[PBEsol] K4Co7O16 (space group P21) (remark: without LO-TO splitting): highest zone-center phonon frequency = 670 cm-1
[PBEsol] ZnSc2SnO6 (space group R3) (remark: without LO-TO splitting): highest zone-center phonon frequency = 632 cm-1
[SevenNet-0 (machine-learned potential)] Cs3SeO4F (space group I4/mcm) (remark: without LO-TO splitting): highest zone-center phonon frequency = 796 cm-1
[PET-OMat-S (machine-learned potential)] ZrFe2Sn (space group Fm-3m) (remark: without LO-TO splitting): highest zone-center phonon frequency = 227 cm-1